[r2SCAN+U] rhombohedral Ni3SiO5 (R-3m, #166): heat of formation = -1.86 eV/atom